Computed values

| compound | system | method | remark | result |
|---|---|---|---|---|
| BH3* → BH2* + H* on Ru(10-15) with 2.4 Me-amd per nm² | 1.69 nm² cell, Me-amd: N,N'-dimethylacetamidinate | r2SCAN+rVV10//rev-vdW-DF2 | the same calculation in rev-vdW-DF2 missed its lab check on clean surfaces' barriers | intrinsic activation energy of the surface step, from the adsorbed reactant 0.12 eV; activation barrier for the back reaction starting from separately adsorbed products 0.56 eV |
| elementary step RhCl(CO)2* → Rh(CO)2* + Cl* on NH-covered Rh(211) with 7.5 preadsorbed NH per nm² | A = 1.07 nm² | rev-vdW-DF2 | this method missed its lab check on clean surfaces' barriers; the layer rearranges into a higher form than its reference, and a lower one may exist; an adsorbed state may be short-lived | intrinsic activation energy of the surface step, from the adsorbed reactant 0.01 eV |